Computed values

We ran GGA-PBEsol on trigonal Al3Ga2ScN6 (P3m1) and found that its harmonic mean of the directional hole effective masses is 0.927 m_e.
We ran GGA-PBE on Mg7ZnO8 (P2/m) (at 4.5 GPa) and found that its harmonic mean of the directional hole effective masses is 2.463 m_e.
When cubic Sc2CdO4 (Fd-3m) is calculated with GGA-PBE (remark: doubtful), the harmonic mean of the directional hole effective masses is 0.887 m_e.
When rhombohedral aluminum fluoride (R-3c) (on the lattice of RhF3) is calculated with revPBE (remark: doubtful), the harmonic mean of the directional hole effective masses is 2.819 m_e.
When SiO2 (C2/c) (-0.8% uniaxial strain along [001]) is calculated with GGA-PBEsol (remark: doubtful), the harmonic mean of the directional hole effective masses is 2.895 m_e.
When monoclinic HgMg5O6 (P2/m) is calculated with MS2, the harmonic mean of the directional hole effective masses is 1.102 m_e.
When TiNbNO3 (P21) (on the lattice of ZrNbNO3) is calculated with SCAN (remark: doubtful), the harmonic mean of the directional hole effective masses is 1.523 m_e.
When monoclinic Al3Ga3As5Sb (Cm) (+2% biaxial strain in the (001) plane) is calculated with r2SCAN meta-GGA, the harmonic mean of the directional hole effective masses is 0.176 m_e, the energy relative to the unstrained structure is 9.050 meV atom⁻¹ and the avg. in-plane stress (+ = tension) is 2.987 GPa.
When monoclinic Al2Ga4InYN8 (Pm) (-2.4% uniaxial strain along [100]) is calculated with GGA-PBEsol, the harmonic mean of the directional hole effective masses is 0.936 m_e, the energy relative to the unstrained structure is 4.855 meV atom⁻¹ and the tension-positive uniaxial stress is -5.095 GPa.
We ran GGA-PBE on trigonal hafnium silicate (P-3m1) (at 1 GPa) and found that its harmonic mean of the directional hole effective masses is 1.374 m_e.
We ran r2SCAN meta-GGA on monoclinic Al5InP3As3 (Cm) and found that its harmonic mean of the directional hole effective masses is 0.294 m_e.
We ran GGA-PBE on hexagonal lanthanum oxide (P-3m1) (+1% uniaxial strain along [0001]) (remark: doubtful) and found that its harmonic mean of the directional hole effective masses is 1.874 m_e.
We ran DFT-LDA on monoclinic ordered Hf0.5Zr0.5Br2Cl2 (P2) (remark: doubtful) and found that its harmonic mean of the directional hole effective masses is 1.526 m_e.
We ran r2SCAN meta-GGA on orthorhombic CrMoO6 (Amm2) (+2.4% biaxial strain in the (001) plane) and found that its harmonic mean of the directional hole effective masses is 1.514 m_e.
We ran GGA-PBE on rhombohedral Lu2LaSbO6 (R32) and found that its harmonic mean of the directional hole effective masses is 2.151 m_e.
We ran DFT-LDA on trigonal GaScCu2O4 (P-3m1) (remark: doubtful) and found that its harmonic mean of the directional hole effective masses is 1.428 m_e.
We ran r2SCAN meta-GGA on YNbO4 (P21) and found that its harmonic mean of the directional hole effective masses is 1.768 m_e.
When BaPbZr2O6 (Pmm2) (+1.6% uniaxial strain along [001]) is calculated with GGA-PBE (remark: doubtful), the harmonic mean of the directional hole effective masses is 1.820 m_e.
We ran r2SCAN+D3(BJ) on tetragonal Sn3MgO4 (P4mm) and found that its harmonic mean of the directional hole effective masses is 0.973 m_e.
When TiSi2O6 (C2) (+2% biaxial strain in the (100) plane, other dimensions held) is calculated with GGA-PBE, the harmonic mean of the directional hole effective masses is 2.721 m_e, the energy relative to the unstrained structure is 2.217 meV atom⁻¹ and the avg. in-plane stress (+ = tension) is 1.067 GPa.
When rhombohedral Al2InScO6 (R3) is calculated with revTPSS, the harmonic mean of the directional hole effective masses is 2.012 m_e.
We ran GGA-PBE on InGa2AlAs4 (Cm) and found that its harmonic mean of the directional hole effective masses is 0.105 m_e.
We ran GGA-PBEsol on TiO2 (Fm-3m) (on the lattice of ZrO2) and found that its harmonic mean of the directional hole effective masses is 0.567 m_e. As measured, unstrained TiO2 (anatase, I41/amd) has a hole mass of 0.8 m_e.
When CdPbSTe (R3m) is calculated with DFT-LDA, the harmonic mean of the directional hole effective masses is 0.723 m_e.